DFT results

r2SCAN+SOC run on ordered Mg0.25Cd0.25Zn0.5Te [Amm2], In at the Zn position, site fraction 1/8 (remark: doubtful: it includes the strain energy of another functional's geometry) finished: energy of substitution = 1.06 eV
GGA-PBEsol run on MoNb3As6 [Cm] finished: atomic volume = 18.0 Å3/atom